When a N substitutional on O (N_{O}) in La4MnOS6 [P6_3mc, hexagonal] (1 out of 4) is calculated with DFT-r2SCAN (remark: not the ground state), the a-axis length is 9.542 Å, the lattice parameter c is 6.832 Å, the average of the 4 shortest interatomic distances from the doping site is 2.336 Å and the lattice volume change on a per-atom basis is 0.177 %.

We ran DFT-r2SCAN on Co2PdNi3 [C2/m, monoclinic] and found that its DOS within ~0.2 eV of EF is 0.942 states/eV per atom, its electron spin polarization in an energy window around EF is -72.43 % and its maximum atom-resolved spin moment is 2.017 μ_B.

When the neutral Ag vacancy (V_{Ag}) (5-fold site) in Ba2YAg3Bi4 [P-4m2, tetragonal] (30-site supercell, all Δμ = 0 relative to the elemental phases) is calculated with DFT-r2SCAN, the formation energy is -0.37 eV.

When the neutral In self-interstitial (In_{i}) in ordered In0.25Ga0.75Te0.75S0.25 [P3m1, trigonal] (cell size N_atoms = 32) is calculated with HSE06+D3(BJ), the calculated largest eigenvalue gap in the neighborhood of the Fermi level is 0.802 eV and the calculated gap between the highest occupied and lowest unoccupied levels is 0.000 eV.

We ran DFT-PBEsol on an Al substitutional on Ga (Al_{Ga}) (site 1 of 2) in Mg3Ga2Si3N8 [P-4, tetragonal] (1 out of 4) and found that its substitution energy E_sub is -1.83 eV.

When AuF2 [Cmce, orthorhombic] is calculated with DFT (LDA), the DOS within ~0.4 eV of EF is 0.468 states/eV per atom.

When Zr3S2Te4 [P3m1] is calculated with DFT (LDA), the ΔEf is -1.15 eV per atom.

When the (010) surface of Ag2ClBr [Fmm2] (17.7 Å film) is calculated with HSEsol, the CBM depth below vacuum is 4.12 eV.

When Pd5Al3 [Pbam, orthorhombic] is calculated with DFT-r2SCAN, the DOS within ~0.4 eV of EF is 0.320 states/eV per atom.

We ran DFT-r2SCAN on the neutral O vacancy (V_{O}) (site 3 of 4) in MgZrNb2O8 [P2, monoclinic] (cell size N_atoms = 48) and found that its maximum atom-resolved spin moment is 0.419 μ_B.

We ran HSEsol on Ce2Si7 [Cmmm, orthorhombic] and found that its DOS within ~0.4 eV of EF is 0.552 states/eV per atom.

We ran vdW-DF on the (010) facet of Ca6Zn5Ga [Cmmm, orthorhombic] (thickness t = 15.3 Å) (remark: doubtful: it includes the strain energy of another functional's geometry) and found that its surface energy γ is 0.87 J/m^2.